{"compound": "Mg4CdTe5", "space_group": "P3m1", "method": "r2SCAN+rVV10 shifted to the HSE06 gap", "computed energy difference ΔE (absorption onset minus band gap) [eV]": 0.01, "direct absorption onset at α = 10 μm⁻¹ [eV]": 3.84, "direct-transition absorption coefficient α(589 nm) [per μm]": 0.00, "limiting efficiency of a 0.5-micrometre-thick solar cell based on the direct absorption spectrum [%]": 11.5}
{"compound": "Rb₂CdGeTe₄", "space_group": "I-42m, tetragonal", "method": "r2SCAN+rVV10 shifted to the HSE06 gap", "computed energy difference ΔE (absorption onset minus band gap) [eV]": 0.68, "direct absorption onset at α = 10 μm⁻¹ [eV]": 2.39, "direct-transition absorption coefficient α(589 nm) [per μm]": 1.9, "limiting efficiency of a 0.5-micrometre-thick solar cell based on the direct absorption spectrum [%]": 15.5}
{"compound": "Ca₃SbP", "space_group": "Pmmn, orthorhombic", "method": "r2SCAN+rVV10 shifted to the HSE06 gap", "computed energy difference ΔE (absorption onset minus band gap) [eV]": 0.35, "direct absorption onset at α = 10 μm⁻¹ [eV]": 2.17, "direct-transition absorption coefficient α(589 nm) [per μm]": 5.3, "limiting efficiency of a 0.5-micrometre-thick solar cell based on the direct absorption spectrum [%]": 21.4}
{"compound": "BaUON2", "space_group": "P4/mmm", "method": "r2SCAN shifted to the HSE06 gap + SOC", "computed energy difference ΔE (absorption onset minus band gap) [eV]": 0.08, "direct absorption onset at α = 10 μm⁻¹ [eV]": 2.18, "direct-transition absorption coefficient α(589 nm) [per μm]": 8.6, "limiting efficiency of a 0.5-micrometre-thick solar cell based on the direct absorption spectrum [%]": 30.9}
{"compound": "Tl₃CeBr₂Cl₆", "space_group": "P2/m, monoclinic", "method": "r2SCAN+rVV10 shifted to the HSE06 gap", "computed energy difference ΔE (absorption onset minus band gap) [eV]": 0.18, "direct absorption onset at α = 10 μm⁻¹ [eV]": 1.78, "direct-transition absorption coefficient α(589 nm) [per μm]": 9.4, "limiting efficiency of a 0.5-micrometre-thick solar cell based on the direct absorption spectrum [%]": 24.7}
{"compound": "RbUO₃I", "space_group": "P2₁/m, monoclinic", "method": "r2SCAN+rVV10 shifted to the HSE06 gap", "computed energy difference ΔE (absorption onset minus band gap) [eV]": 0.06, "direct absorption onset at α = 10 μm⁻¹ [eV]": 2.88, "direct-transition absorption coefficient α(589 nm) [per μm]": 0.00, "limiting efficiency of a 0.5-micrometre-thick solar cell based on the direct absorption spectrum [%]": 8.8}
{"compound": "PdP₃O₉", "space_group": "Cc, monoclinic", "method": "r2SCAN shifted to the HSE06 gap", "computed energy difference ΔE (absorption onset minus band gap) [eV]": 0.04, "direct absorption onset at α = 10 μm⁻¹ [eV]": 3.69, "direct-transition absorption coefficient α(589 nm) [per μm]": 0.00, "limiting efficiency of a 0.5-micrometre-thick solar cell based on the direct absorption spectrum [%]": 9.0}
{"compound": "Zn₂AsAt", "space_group": "I-42d, tetragonal", "method": "r2SCAN shifted to the HSE06 gap + SOC", "computed energy difference ΔE (absorption onset minus band gap) [eV]": 0.14, "direct absorption onset at α = 10 μm⁻¹ [eV]": 2.79, "direct-transition absorption coefficient α(589 nm) [per μm]": 5.0, "limiting efficiency of a 0.5-micrometre-thick solar cell based on the direct absorption spectrum [%]": 28.9}
{"compound": "TlGdMnSe₃", "space_group": "Cmcm, orthorhombic", "method": "r2SCAN+rVV10 shifted to the HSE06 gap", "computed energy difference ΔE (absorption onset minus band gap) [eV]": 0.22, "direct absorption onset at α = 10 μm⁻¹ [eV]": 3.09, "direct-transition absorption coefficient α(589 nm) [per μm]": 0.00, "limiting efficiency of a 0.5-micrometre-thick solar cell based on the direct absorption spectrum [%]": 9.1}
{"compound": "TlMnAuCl₆", "space_group": "C2, monoclinic", "method": "r2SCAN+U+rVV10 shifted to the HSE06 gap", "computed energy difference ΔE (absorption onset minus band gap) [eV]": 0.12, "direct absorption onset at α = 10 μm⁻¹ [eV]": 1.84, "direct-transition absorption coefficient α(589 nm) [per μm]": 11, "limiting efficiency of a 0.5-micrometre-thick solar cell based on the direct absorption spectrum [%]": 26.0}
{"compound": "K₄CuV₅O₁₅Cl", "space_group": "P4, tetragonal", "method": "r2SCAN shifted to the HSE06 gap", "computed energy difference ΔE (absorption onset minus band gap) [eV]": 1.22, "direct absorption onset at α = 10 μm⁻¹ [eV]": 4.40, "direct-transition absorption coefficient α(589 nm) [per μm]": 0.00, "limiting efficiency of a 0.5-micrometre-thick solar cell based on the direct absorption spectrum [%]": 3.9}
{"compound": "BiIn₂Te₄", "space_group": "P4/nnc, tetragonal", "method": "r2SCAN+rVV10 shifted to the HSE06 gap", "computed energy difference ΔE (absorption onset minus band gap) [eV]": 0.25, "direct absorption onset at α = 10 μm⁻¹ [eV]": 2.33, "direct-transition absorption coefficient α(589 nm) [per μm]": 3.2, "limiting efficiency of a 0.5-micrometre-thick solar cell based on the direct absorption spectrum [%]": 23.0}
{"compound": "low-temperature rhombohedral GaMo₄S₈", "method": "r2SCAN shifted to the HSE06 gap", "computed energy difference ΔE (absorption onset minus band gap) [eV]": 0.10, "direct absorption onset at α = 10 μm⁻¹ [eV]": 1.35, "direct-transition absorption coefficient α(589 nm) [per μm]": 8.7, "limiting efficiency of a 0.5-micrometre-thick solar cell based on the direct absorption spectrum [%]": 21.4}
{"compound": "LaYS₃", "space_group": "P2₁/m, monoclinic", "method": "r2SCAN+rVV10 shifted to the HSE06 gap", "computed energy difference ΔE (absorption onset minus band gap) [eV]": 0.93, "direct absorption onset at α = 10 μm⁻¹ [eV]": 3.56, "direct-transition absorption coefficient α(589 nm) [per μm]": 0.030, "limiting efficiency of a 0.5-micrometre-thick solar cell based on the direct absorption spectrum [%]": 6.8}
{"compound": "C₁₆H₂₈CuN₂O₁₀S₄", "space_group": "P-1, triclinic", "method": "r2SCAN+rVV10 shifted to the HSE06 gap", "computed energy difference ΔE (absorption onset minus band gap) [eV]": 1.69, "direct absorption onset at α = 10 μm⁻¹ [eV]": 3.50, "direct-transition absorption coefficient α(589 nm) [per μm]": 0.038, "limiting efficiency of a 0.5-micrometre-thick solar cell based on the direct absorption spectrum [%]": 3.1}
{"compound": "ordered BaTe₀.₇₅Se₀.₂₅", "space_group": "Pmmm, orthorhombic", "method": "r2SCAN+rVV10 shifted to the HSE06 gap", "computed energy difference ΔE (absorption onset minus band gap) [eV]": 0.34, "direct absorption onset at α = 10 μm⁻¹ [eV]": 2.90, "direct-transition absorption coefficient α(589 nm) [per μm]": 0.00, "limiting efficiency of a 0.5-micrometre-thick solar cell based on the direct absorption spectrum [%]": 8.3}
{"compound": "KPuTiO₅", "space_group": "C2/c, monoclinic", "method": "r2SCAN shifted to the HSE06 gap", "computed energy difference ΔE (absorption onset minus band gap) [eV]": 0.17, "direct absorption onset at α = 10 μm⁻¹ [eV]": 3.38, "direct-transition absorption coefficient α(589 nm) [per μm]": 0.00, "limiting efficiency of a 0.5-micrometre-thick solar cell based on the direct absorption spectrum [%]": 8.6}
{"compound": "SrYCuTe₂Se", "space_group": "Cmcm, orthorhombic", "method": "r2SCAN+rVV10 shifted to the HSE06 gap", "computed energy difference ΔE (absorption onset minus band gap) [eV]": 0.51, "direct absorption onset at α = 10 μm⁻¹ [eV]": 2.97, "direct-transition absorption coefficient α(589 nm) [per μm]": 2.3, "limiting efficiency of a 0.5-micrometre-thick solar cell based on the direct absorption spectrum [%]": 16.6}
{"compound": "ordered Rb₀.₅Li₀.₅AgTe", "space_group": "C2/m, monoclinic", "method": "r2SCAN+rVV10 shifted to the HSE06 gap", "computed energy difference ΔE (absorption onset minus band gap) [eV]": 0.37, "direct absorption onset at α = 10 μm⁻¹ [eV]": 2.08, "direct-transition absorption coefficient α(589 nm) [per μm]": 11, "limiting efficiency of a 0.5-micrometre-thick solar cell based on the direct absorption spectrum [%]": 23.7}
{"compound": "Rb₃RuF₆", "space_group": "P-1, triclinic", "method": "r2SCAN shifted to the HSE06 gap", "computed energy difference ΔE (absorption onset minus band gap) [eV]": 4.34, "direct absorption onset at α = 10 μm⁻¹ [eV]": 7.36, "direct-transition absorption coefficient α(589 nm) [per μm]": 0.00, "limiting efficiency of a 0.5-micrometre-thick solar cell based on the direct absorption spectrum [%]": 0.3}
{"compound": "Rb3CeBi2Se6", "space_group": "C2/m", "method": "r2SCAN+rVV10 shifted to the HSE06 gap", "computed energy difference ΔE (absorption onset minus band gap) [eV]": 1.59, "direct absorption onset at α = 10 μm⁻¹ [eV]": 4.43, "direct-transition absorption coefficient α(589 nm) [per μm]": 0.00, "limiting efficiency of a 0.5-micrometre-thick solar cell based on the direct absorption spectrum [%]": 1.4}
{"compound": "RbAuBr2Cl2", "space_group": "C2/c", "method": "r2SCAN+rVV10 shifted to the HSE06 gap", "computed energy difference ΔE (absorption onset minus band gap) [eV]": 0.06, "direct absorption onset at α = 10 μm⁻¹ [eV]": 2.50, "direct-transition absorption coefficient α(589 nm) [per μm]": 0.00, "limiting efficiency of a 0.5-micrometre-thick solar cell based on the direct absorption spectrum [%]": 12.4}
{"compound": "K₂Au₂NpSe₄", "space_group": "C2/m, monoclinic", "method": "r2SCAN+rVV10 shifted to the HSE06 gap", "computed energy difference ΔE (absorption onset minus band gap) [eV]": 0.18, "direct absorption onset at α = 10 μm⁻¹ [eV]": 2.17, "direct-transition absorption coefficient α(589 nm) [per μm]": 7.4, "limiting efficiency of a 0.5-micrometre-thick solar cell based on the direct absorption spectrum [%]": 26.2}
{"compound": "Rb₂HgF₈", "space_group": "C2/m, monoclinic", "method": "r2SCAN shifted to the HSE06 gap", "computed energy difference ΔE (absorption onset minus band gap) [eV]": 0.24, "direct absorption onset at α = 10 μm⁻¹ [eV]": 2.71, "direct-transition absorption coefficient α(589 nm) [per μm]": 0.00, "limiting efficiency of a 0.5-micrometre-thick solar cell based on the direct absorption spectrum [%]": 4.1}